Simulation summary

compound	case	functional	remark	electron energy at which the ionization cross section peaks [eV]
gaseous SiH2Me2	name: dimethylsilane	binary-encounter-Bethe (BEB) theory on G0W0 levels//ωB97X-D3(BJ)	not checked against measurements	67
gaseous SnF4(NCMe)	name: (acetonitrile)tetrafluorotin	binary-encounter-Bethe (BEB) theory on G0W0 levels//ωB97X-D3(BJ)	not checked against measurements	99
gaseous SnF4(CO)	name: carbonyltetrafluorotin	binary-encounter-Bethe (BEB) theory on G0W0 levels//ωB97X-D3(BJ)	not checked against measurements	108
gaseous dmbd	name: 2,3-dimethyl-1,3-butadiene	binary-encounter-Bethe (BEB) theory on G0W0 levels//ωB97X-D3(BJ)	not checked against measurements	72
gaseous SeMe(NiPr2)	name: (diisopropylamido)(methyl)selenium	binary-encounter-Bethe (BEB) theory on G0W0 levels//ωB97X-D3(BJ)	not checked against measurements	70
gaseous SnCl4	name: tin tetrachloride	binary-encounter-Bethe (BEB) theory on G0W0 levels//ωB97X-D3(BJ)	not checked against measurements	68
gaseous SiMe3(OiPr)	name: isopropoxytrimethylsilane	binary-encounter-Bethe (BEB) theory on G0W0 levels//ωB97X-D3(BJ)	not checked against measurements	74
gaseous C2H5I	name: iodoethane	binary-encounter-Bethe (BEB) theory on G0W0 levels//ωB97X-D3(BJ)	not checked against measurements	62
gaseous LiI	name: lithium iodide	binary-encounter-Bethe (BEB) theory on G0W0 levels//ωB97X-D3(BJ)	not checked against measurements	44
gaseous SnFBr	name: bromofluorotin	binary-encounter-Bethe (BEB) theory on G0W0 levels//ωB97X-D3(BJ)	not checked against measurements	66
gaseous ClO2	name: chlorine dioxide	binary-encounter-Bethe (BEB) theory on G0W0 levels//ωB97X-D3(BJ)	not checked against measurements	93
gaseous SbOCl3	name: trichlorooxoantimony	binary-encounter-Bethe (BEB) theory on G0W0 levels//ωB97X-D3(BJ)	not checked against measurements	72
gaseous Hnacnac	name: N,N'-dimethyl-2,4-pentanediimine (enamine)	binary-encounter-Bethe (BEB) theory on G0W0 levels//ωB97X-D3(BJ)	not checked against measurements	72
gaseous SnCpCl3	name: trichloro(cyclopentadienyl)tin	binary-encounter-Bethe (BEB) theory on G0W0 levels//ωB97X-D3(BJ)	not checked against measurements	68
gaseous Sn(iPr)(NMe2)	name: (dimethylamido)(isopropyl)tin	binary-encounter-Bethe (BEB) theory on G0W0 levels//ωB97X-D3(BJ)	not checked against measurements	67
gaseous BH(OMe)2	name: dimethoxyborane	binary-encounter-Bethe (BEB) theory on G0W0 levels//ωB97X-D3(BJ)	not checked against measurements	83
gaseous TeHBr	name: bromohydridotellurium	binary-encounter-Bethe (BEB) theory on G0W0 levels//ωB97X-D3(BJ)	not checked against measurements	54
gaseous SeO2Cl	name: chlorodioxoselenium	binary-encounter-Bethe (BEB) theory on G0W0 levels//ωB97X-D3(BJ)	not checked against measurements	82
gaseous SnCl3(OEt)	name: trichloro(ethoxo)tin	binary-encounter-Bethe (BEB) theory on G0W0 levels//ωB97X-D3(BJ)	not checked against measurements	72
gaseous GaH2(OSiMe3)	name: dihydrido(trimethylsiloxo)gallium	binary-encounter-Bethe (BEB) theory on G0W0 levels//ωB97X-D3(BJ)	not checked against measurements	74
gaseous SiH2(SMe2)	name: (dimethyl sulfide)dihydridosilicon	binary-encounter-Bethe (BEB) theory on G0W0 levels//ωB97X-D3(BJ)	not checked against measurements	60